First-principles data

PBEsol run on Pt6GaSn in Fm-3m, at 6 GPa finished: theoretical band gap = 0.00 eV